Simulation summary

Crystal  Space group  Case  Functional  Remark  Result
m-HfO2  -  defect pair of substitutional nitrogen on the oxygen site and substitutional carbon on the oxygen site, charge +1, on the O site with 3 Hf at 2.04 to 2.14 Å, atom: Hf with 5 O at 2.10 to 2.16 Å, 1 N at 2.12 Å and 1 C at 2.31 Å, 2.1 Å from the defect  HSE06 ΔSCF on r²SCAN geometries  such values missed their lab check, which had only other elements; the frozen core may make Hf's shifts 10 to 20% too large  Hf 4f binding energy shift with respect to the pristine bulk -0.49 eV
bilayer of a-HfO2 on top of a-SiO2  -  Hf atom (bonded to 6 O at 1.92 to 2.58 Å; 2.2 Å from the defect's centre; 4.7 Å into the amorphous HfO2 from the interface) at an O vacancy (charge +2; 5.5 Å into the amorphous HfO2 from the interface) in a stack  r²SCAN ΔSCF on HSE06 geometries  atoms' shifts narrowly missed their lab check; one small model of the interface; the frozen core made Hf's shifts 21% too large in test molecules  ΔBE(Hf 4f) vs. the interior mean of defect-free amorphous HfO2 0.22 eV
o-Hf0.5Zr0.5O2(100) on a-SiO2  -  Hf atom (bonded to 7 O at 2.04 to 2.29 Å; 2.5 Å from the defect's centre; 1.4 Å into the orthorhombic Hf0.5Zr0.5O2 from the interface) at an O vacancy (charge +2; 0.7 Å into the amorphous SiO2 from the interface) in a stack  PBEsol ΔSCF on HSE06 geometries  atoms' shifts narrowly missed their lab check; one small model of the interface; the alloy is an ordered stand-in; atoms move off their sites; the frozen core made Hf's shifts 21% too large in test molecules  Hf 4f BE shift vs. the same atom without the defect 0.27 eV; initial-state part of the defect-induced Hf 4f BE shift (same atom, with vs. without the defect) 0.28 eV; final-state term of ΔEB(Hf 4f) relative to the same atom in the defect-free model -0.01 eV
amorphous HfO2 film with TiN(001) top and bottom electrodes and 5.2 × 10¹⁴ cm⁻² of extra oxygen  -  Hf atom (bonded to 7 O at 2.05 to 2.40 Å; 2.5 Å from the defect's centre; 3.5 Å into the amorphous HfO2 from the electrode's outer plane) at an O vacancy (2.1 Å into the amorphous HfO2 from the electrode's outer plane) in a stack  PBEsol ΔSCF on r²SCAN geometries  atoms' shifts narrowly missed their lab check; one small model of the interface; the stack has a lower, rebuilt form; the frozen core made Hf's shifts 21% too large in test molecules  Hf 4f BE shift vs. the same atom without the defect -0.09 eV; initial-state part of the defect-induced Hf 4f BE shift (same atom, with vs. without the defect) -0.07 eV; final-state term of ΔEB(Hf 4f) relative to the same atom in the defect-free model -0.02 eV
HfZrO4  Pc  Au on Hf's site, polar orthorhombic phase, Hf and Zr in alternate (001) planes, charge -1, atom: Hf with 8 O at 2.03 to 2.48 Å, 4.8 Å from the defect  HSE06 ΔSCF on r²SCAN geometries  such values missed their lab check, which had only other elements; the frozen core may make Hf's shifts 10 to 20% too large  Hf 4f binding energy shift with respect to the pristine bulk -0.14 eV
bilayer of a-HfO2 on top of a-Al2O3  -  Hf atom (bonded to 5 O at 1.95 to 2.26 Å; 2.1 Å from the defect's centre; 0.4 Å into the amorphous HfO2 from the interface) at an O vacancy (charge 0; 0.3 Å into the amorphous Al2O3 from the interface) in a stack  PBEsol ΔSCF on HSE06 geometries  atoms' shifts narrowly missed their lab check; one small model of the interface; the frozen core made Hf's shifts 21% too large in test molecules  Hf 4f BE shift vs. the same atom without the defect -0.54 eV; initial-state part of the defect-induced Hf 4f BE shift (same atom, with vs. without the defect) -0.23 eV; final-state term of ΔEB(Hf 4f) relative to the same atom in the defect-free model -0.31 eV